Simulation summary

compound; case; theory; remark; nearest-neighbor distance from the molecule's O to surface H [angstrom]; precursor Ru height above the top non-hydrogen atom of the undisturbed layer [angstrom]; Q_Bader(adsorbate) [e]
amorphous Si3N4 with 4.3 NH2 and 4.3 NH per nm²; "RuO4 adsorbed on a full inhibitor layer of acetylacetone (enol) (bound by Hacac + NH2* → C5H7O2* + NH3; 3.4 per nm²), less one molecule per cell,, 1.16 nm² cell"; r²SCAN+rVV10; "one patch of a glass that a learned potential made; the slab has a lower form"; 2.14; -0.7; -0.14